First-principles data

1. low-density amorphous InGaZnO4 (4.75 g/cm³), O atom (bonded to 1 In, 1 Ga and 1 Zn; 2.90 Å from the defect) at an O vacancy (charge 0; the missing O was bonded to 1 In and 2 Ga; nearest metals Ga at 1.5 Å, In at 1.9 Å, Ga at 2.7 Å, Zn at 3.2 Å and Zn at 3.3 Å): r2SCAN meta-GGA (remark: such values missed their lab check; a learned potential made the glass) ¹⁷O NMR quadrupolar coupling parameter C_Q 5.32 MHz, asymmetry ηQ of the quadrupole coupling tensor 0.15